mBJ run on Mg2CdSnZn4O8 in P1, no. 1 finished: hole mass (harmonic mean over directions) = 2.289 m_e